DFT results

According to r2SCAN+rVV10, a neutral Sn atom on Si's site in hydrogen-terminated Si(001)-2×1 surface with an in-plane strain of −3.0% (2.22 nm² supercell) (remark: its k-points omit Γ, so the gap may be too wide) has a highest occupied level of the slab (with Sn in the fourth atomic layer (between the dimer rows), relative to vacuum) of -4.87 eV, a lowest unoccupied level of the slab (with Sn in the fourth atomic layer (between the dimer rows), relative to vacuum) of -3.74 eV, a highest occupied level of the slab (with Sn in the fourth atomic layer (under a dimer row), relative to vacuum) of -4.88 eV and a lowest unoccupied level of the slab (with Sn in the fourth atomic layer (under a dimer row), relative to vacuum) of -3.76 eV.
At the HSE06 level, an H2O impurity (one molecule, intact or as two OH) in amorphous 3:1:2 In-Ga-Zn oxide (at a site beside a void where it rests at charge 0 as two hydroxyls, with O bonded to In at 2.19 Å, In at 2.21 Å, In at 2.27 Å, and O bonded to Zn at 2.03 Å, In at 2.10 Å) (remark: a learned potential made the glass; not checked against measurements, and a related check on crystals missed; one site in one model; includes a lasting rearrangement of the glass) shows an energy of two hydroxyls relative to the intact molecule of -1.21 eV.
At the transition-state theory on HSE06-D3(BJ)//r2SCAN+rVV10 level, the reaction O-H* + Hf(MeCp)2Me2 → O-Hf(MeCp)2Me* + CH4 (Hf(MeCp)2Me2 = dimethylbis(methylcyclopentadienyl)hafnium) on amorphous SiO$_2$ with 4.1×10¹⁴ OH/cm² (cell footprint 1.45 nm², gas pressure set to 10 Pa) (remark: not checked against measurements; one patch of a glass that a learned potential made; the slab has a lower form) shows a k$_B$ T² d ln k$_{des}$/dT for the gaseous product at 250 °C of 0.08 eV and a log10 k in s⁻¹ for the product desorption step at 250 °C of 12.2.
According to HSE06 on r2SCAN+rVV10 geometries, a 180° domain wall on the (100) plane of Pca2_1 ZrO$_2$ (tetragonal mode not reversed, polar layers shifted ½ cell, strain ⊥ P: -1.5% along a, 0% along b) (remark: not checked against measurements) has a calculated VBM–CBM gap (of a single domain, on the supercell's k-mesh) of 5.55 eV, a calculated VBM–CBM gap (with the walls, on the supercell's k-mesh) of 5.54 eV, a valence band maximum relative to that of a single domain of 0.01 eV and a conduction-band edge shift relative to a single domain of 0.01 eV.
At the HSE06 (relaxed in HSE06) level, V_O defect in amorphous In-Ga-Zn oxide, In/Ga/Zn = 1/4/1 (Δμ = 0 relative to ½O$_2$, E$_F$ = CBM, sample 7 with 174 atoms) (remark: a learned potential made the glass; not checked against measurements) shows a combined formation (lowest) and long-range migration energy, E$_f$ + E$_b$, in the +2 charge state of 4.66 eV.
According to HSE06 + transition-state theory with r2SCAN prefactors, an O vacancy holding one H in amorphous In-Zn oxide (In:Zn = 1:2) (per-site values, averaged) (remark: a learned potential made the glass; not checked against measurements; in r2SCAN it would probably ionise first at some sites) has a log10 of the hop rate (s⁻¹) for the lowest-barrier jump of metal-bound H to form a hydroxyl, charge state +1, 100 °C of -3.2, a log10 of the hop rate (s⁻¹) for the lowest-barrier jump of metal-bound H to form a hydroxyl, charge state +1, 250 °C of 1.5 and a log10 of the hop rate (s⁻¹) for the lowest-barrier jump of metal-bound H to form a hydroxyl, charge state +1, 400 °C of 4.1.
According to ωB97M-V//ωB97X-D3(BJ), the gas-phase dissociation Et2S2⁺ → CH3CH2SSCH2⁺ (rearranged) + CH3 (parent molecule: diethyl disulfide) (remark: not checked against measurements) has a ΔE of dissociation at 0 K of 2.39 eV.
According to optB88-vdW//rev-vdW-DF2, *CH$_2$CO → *CH$_2$C + *O over Mo(111) (remark: not checked against measurements) has a ΔE$_{rxn}$ (species adsorbed separately) of -1.06 eV.